{"formula": "polar orthorhombic hafnium(IV) oxide", "sg": "Pca21", "case": "Y_Hf–H_i center, charge -1, spin 1/2, about C1 symmetry, nucleus: O with 4 Hf at 2.12 to 2.25 Å and 1 H at 2.32 Å, 2.32 Å from the atom with the most spin", "xc": "PBEsol on HSE06 geometries", "remark": "this charge is never the stable one; the electron may be partly the host's own", "¹⁷O hyperfine coupling (A_xx + A_yy + A_zz)/3 [MHz]": -16.1, "anisotropic ¹⁷O hyperfine coupling constant b (A∥ = a + 2b) [MHz]": -7.55, "¹⁷O quadrupolar coupling constant C_Q [MHz]": -1.35, "∫(ρ↑ − ρ↓) dV over the atom's Voronoi cell [electrons]": 0.048}
{"formula": "theta-Al2O3", "sg": "C2/m", "case": "Mg on Al's site next to Mg on Al's site, charge 0, spin 1, on the Al site with 6 O at a mean 1.93 Å and the Al site with 6 O at a mean 1.93 Å, about Ci symmetry, nucleus: O with 3 Al at 1.77 to 1.88 Å, 2.61 Å from the atom with the most spin, mean of 2 alike", "xc": "PBEsol on HSE06 geometries", "¹⁷O hyperfine coupling (A_xx + A_yy + A_zz)/3 [MHz]": -3.50, "anisotropic ¹⁷O hyperfine coupling constant b (A∥ = a + 2b) [MHz]": -5.45, "¹⁷O quadrupolar coupling constant C_Q [MHz]": 3.03, "∫(ρ↑ − ρ↓) dV over the atom's Voronoi cell [electrons]": 0.068}
{"formula": "monoclinic zirconium(IV) oxide", "sg": "P21/c", "case": "C_O–Hf_Zr center, charge -1, spin 1/2, on the O site with 4 Zr at a mean 2.21 Å, about C1 symmetry, nucleus: O with 1 Hf at 2.15 Å and 3 Zr at 2.19 to 2.26 Å, 2.69 Å from the atom with the most spin", "xc": "r²SCAN on HSE06 geometries", "remark": "this charge is never the stable one; in a test radical the isotropic part was over 25% off the all-electron value", "¹⁷O hyperfine coupling (A_xx + A_yy + A_zz)/3 [MHz]": -11.1, "anisotropic ¹⁷O hyperfine coupling constant b (A∥ = a + 2b) [MHz]": -5.34}
{"formula": "4H-carborundum", "case": "Ti_Si–O_i center, 4H polytype, charge -1, spin 1/2, on the quasi-cubic site of Si, about Cs symmetry, nucleus: O with 1 C at 1.40 Å, 1 Si at 1.62 Å and 1 Ti at 1.95 Å, part of the defect, 1.95 Å from the atom with the most spin", "xc": "HSE06", "remark": "this charge is never the stable one; sensitive to the k-mesh", "¹⁷O hyperfine coupling (A_xx + A_yy + A_zz)/3 [MHz]": -20.9, "anisotropic ¹⁷O hyperfine coupling constant b (A∥ = a + 2b) [MHz]": -0.86, "¹⁷O quadrupolar coupling constant C_Q [MHz]": -7.13, "EFG asymmetry (V_xx − V_yy)/V_zz": 0.77, "∫(ρ↑ − ρ↓) dV over the atom's Voronoi cell [electrons]": 0.007, "net s-electron spin within the atom's projector augmented-wave sphere [electrons]": 0.002}